* InNbO4 (Pnc2), electrons: r²SCAN+SOC S at carrier concentration 1e+18 cm⁻³ and T = 300 K -737 μV/K, S at carrier concentration 1e+19 cm⁻³ and T = 300 K -539 μV/K, S at carrier concentration 1e+20 cm⁻³ and T = 300 K -343 μV/K, S at carrier concentration 1e+21 cm⁻³ and T = 300 K -162 μV/K
* GaAlAsP (R3m), holes: HSE06+SOC S at carrier concentration 1e+18 cm⁻³ and T = 900 K 670 μV/K, S at carrier concentration 1e+19 cm⁻³ and T = 900 K 473 μV/K, S at carrier concentration 1e+20 cm⁻³ and T = 900 K 283 μV/K, S at carrier concentration 1e+21 cm⁻³ and T = 900 K 125 μV/K